Al2 Ga1 P3 in C222, No. 21 (-3% (010) biaxial strain, out-of-plane dimension fixed) was studied in DFT (PBEsol) (remark: doubtful), where its effective mass of electrons equals 0.33 mₑ.

Within DFT-LDA, In2 N5 Sc2 Y1 in R3m, No. 160 (ε_biax = +0.8% in the (0001) plane) is found to have an effective mass of electrons of 0.35 mₑ.

TiSnS4 in P3m1 (at 1.5 GPa) was studied in PBE+D3(BJ) (remark: doubtful: the gap is so narrow that the bands may be inverted), where its effective mass of electrons equals 0.69 mₑ.

A sheet of Ge1 Pb3 S1 Se2 Te1 (ε_xx = +1.5%, other strain components zero, x ∥ shortest lattice vector) was studied in DFT (PBEsol), where its effective mass of electrons equals 0.15 mₑ.